Calculated properties

At the r2SCAN+rVV10 level, intermetallic HfBi<sub>2</sub> (Pnnm, no. 58) shows a shear modulus of 43 GPa and an E of 110 GPa.
According to DFT-r2SCAN, LaCo<sub>2</sub>As<sub>2</sub> (lanthanum cobalt arsenide) (I4/mmm, no. 139) has a B<sub>0</sub> of 100 GPa.
According to DFT-r2SCAN, CaPdO<sub>2</sub> (calcium palladium oxide) (P4/mmm, no. 123) has a ΔE<sub>f</sub> of -1.8 eV/atom.
According to r2SCAN+rVV10, Mo<sub>4</sub>Ta<sub>8</sub>SbSe<sub>23</sub> (Cm, no. 8) has a ΔE<sub>f</sub> of -0.8 eV/atom.
According to r2SCAN+U, Sr<sub>2</sub>FeScO<sub>5</sub> (strontium iron scandium oxide) (Pmc2<sub>1</sub>, no. 26) has a calculated minimum direct band gap of 3.04 eV.
At the DFT-r2SCAN level, the (331) surface plane of intermetallic Co<sub>2</sub>VAl (Fm-3m, no. 225) shows a work function of 4.2 eV.
At the DFT-r2SCAN level, the (110) surface plane of CsCl-type RhSc shows a work function of 4.0 eV.
According to DFT-r2SCAN, the (221) surface plane of ordered Mg<sub>0.5</sub>Zn<sub>0.5</sub>As<sub>2</sub> (P222<sub>1</sub>, no. 17) (remark: may be polar) has a specific surface energy of 0.6 J m⁻².
At the DFT-HSE06 level, a neutral V<sub>O</sub> center in WTeO<sub>6</sub> (R-3, no. 148) shows a M<sub>tot</sub>(with vacancy) − M<sub>tot</sub>(pristine) of 0.00 μB.
According to r2SCAN+rVV10, IrPTe (P2<sub>1</sub>3, no. 198) has a volume of 18 Å³ per atom.
At the DFT-r2SCAN level, GaCo<sub>3</sub>FeTi<sub>2</sub>Ge (P4/nmm, no. 129) (remark: the magnetic order is undecided) shows a maximum on-site magnetic moment of 1.36 μB, a J<sub>s</sub> of 0.00 T, an absolute spin polarisation at the Fermi level of 0.00 % and an energy advantage of parallel spin alignment over the best alternative arrangement of -5 meV per magnetic atom.
According to r2SCAN+rVV10, the (021) surface plane of TaTe<sub>2</sub>I<sub>2</sub> (C2/m, no. 12) has a specific surface energy of 0.2 J m⁻².
At the DFT-r2SCAN level, the (001) surface of CaNd2Ga2O7 (Cc) shows a specific surface energy of 1.3 J m⁻².
At the DFT-HSE06 level, CaTi<sub>4</sub>Sn<sub>3</sub>O<sub>12</sub> (calcium titanium tin oxide) (Pmmn, no. 59) shows a calculated bandgap of 2.5 eV.
At the DFT-r2SCAN level, RbCu<sub>2</sub>Al<sub>3</sub>O<sub>6</sub> (rubidium copper aluminum oxide) (R-3m, no. 166) shows a shear modulus of 84 GPa and an E of 215 GPa.
At the optB86b-vdW level, Al<sub>7</sub>Ge<sub>13</sub>Si<sub>4</sub>Te<sub>8</sub> (P3m1, no. 156) (remark: the magnetic order is undecided) shows a net spin moment of 0.0 μ_B/atom.
At the DFT-r2SCAN level, the (100) surface plane of LaSi<sub>2</sub> (lanthanum silicide) (P4<sub>3</sub>32, no. 212) shows a specific surface energy of 0.7 J m⁻².
According to DFT-HSE06, Cs4BeGa3Ti3O12(AsO4) (P1) has a calculated minimum direct band gap of 5.50 eV, a calculated E<sub>gap</sub> with SO coupling of 5.46 eV, a density of 4.02 g/cm^3 and an E<sub>hull</sub> (compound itself excluded from the hull) of 7 meV per atom.
According to r2SCAN+rVV10, B2TeF6 (P41) has a calculated bandgap of 1.6 eV.
At the DFT-HSE06 level, aktashite (Hg<sub>3</sub>Cu<sub>6</sub>As<sub>4</sub>S<sub>12</sub>) shows a ΔE<sub>f</sub> of -0.3 eV/atom.
According to OFR2, AlPt<sub>8</sub>Ge<sub>6</sub>As (Pm, no. 6) has a volume of 16 Å³ per atom.
According to r2SCAN+rVV10, CsInS<sub>2</sub> (cesium indium sulfide) (C2/c, no. 15) has a shear modulus of 12 GPa and an E of 32 GPa.
According to DFT-r2SCAN, BaCeTiN3 (P21/c) (remark: the magnetic order is undecided) has a net spin moment of 0.2 μ_B/atom.
According to DFT-HSE06, TiAl<sub>3</sub>MgLiSi<sub>2</sub>O<sub>12</sub> (P2<sub>1</sub>, no. 4) has a calculated bandgap of 5.3 eV.